Calculated properties

PBEsol+D3(BJ) predicts that C2H5F6N2Sb (space group P2_1/c, monoclinic) (remark: doubtful: it includes the strain energy of another functional's geometry) has an enthalpy of formation of -1.2 eV/atom.
mBEEF gives Ba4ZnCd (space group P4/nmm, tetragonal) (remark: doubtful: it includes the strain energy of another functional's geometry) an enthalpy of formation of -0.2 eV/atom.
DFT-LDA predicts that 9R-BaGeO3 (space group R-3m) has an enthalpy of formation of -2.6 eV/atom.
PET-MAD-S 1.6 (machine-learned potential) gives Ta4Nb7 (space group P-1, triclinic) an enthalpy of formation of 0.0 eV/atom.
WC predicts that SrAu2In2 (space group P4/nmm, tetragonal) has an enthalpy of formation of -0.6 eV/atom.
r2SCAN meta-GGA predicts that Pb3VN3 (space group Cmcm, orthorhombic) (remark: doubtful) has an enthalpy of formation of 0.1 eV/atom.
r2SCAN meta-GGA predicts that TaMo2C2 (space group R-3m, rhombohedral) has an enthalpy of formation of -0.3 eV/atom.
OFR2 predicts that RhMgIn3 (space group Pm-3m, cubic) (remark: doubtful: it includes the strain energy of another functional's geometry) has an enthalpy of formation of 0.0 eV/atom.
MACE-MPA-0 (machine-learned potential) gives Mn4CoIr7 (space group C2, monoclinic) (remark: not the ground state) an enthalpy of formation of -0.1 eV/atom.
HSE06 hybrid DFT gives Zr3Si5C8 (space group P3m1) (remark: doubtful: it includes the strain energy of another functional's geometry) an enthalpy of formation of -0.1 eV/atom.
GGA-PBEsol gives La2ErAg (space group I4/mmm, tetragonal) an enthalpy of formation of -0.2 eV/atom.
MS2 predicts that Al4CN2O (space group I-42m, tetragonal) has an enthalpy of formation of -1.4 eV/atom.
vdW-DF-cx gives Ga5N2As2Sb (space group R3m, rhombohedral) (remark: doubtful: it includes the strain energy of another functional's geometry) an enthalpy of formation of -0.1 eV/atom.
DFT-LDA gives PtPdAuGa (space group P4mm, tetragonal) an enthalpy of formation of -0.4 eV/atom.
r2SCAN meta-GGA predicts that Zr2YSe4 (space group P2/m, monoclinic) has an enthalpy of formation of -1.7 eV/atom.
DFT-LDA predicts that Sn4GePb3 (space group P3m1, trigonal) (remark: doubtful: it includes the strain energy of another functional's geometry) has an enthalpy of formation of 0.2 eV/atom.
r2SCAN meta-GGA predicts that HfNb3Pt8 (space group Immm, orthorhombic) has an enthalpy of formation of -0.8 eV/atom.
GAM gives CrVF6 (space group R-3, rhombohedral) an enthalpy of formation of -2.8 eV/atom.
GGA-PBEsol gives Hf3Pt2NiSi3 (space group P3m1) an enthalpy of formation of -1.0 eV/atom.
PET-OMAD-S (machine-learned potential) predicts that ZnInAsTe (space group R3m, rhombohedral) has an enthalpy of formation of -0.3 eV/atom.
MACE-MPA-0 (machine-learned potential) gives Al4N2AsSb (space group P3m1, trigonal) an enthalpy of formation of -0.5 eV/atom.
GGA-PBEsol predicts that TaTi2 (space group Fd-3m, cubic) has an enthalpy of formation of 0.2 eV/atom.
GGA-PBEsol gives MgZnZr2P4O16 (space group C2/m, monoclinic) an enthalpy of formation of -2.6 eV/atom.
r2SCAN meta-GGA predicts that Ti3MoCo2Cu2 (space group P4mm, tetragonal) has an enthalpy of formation of -0.1 eV/atom.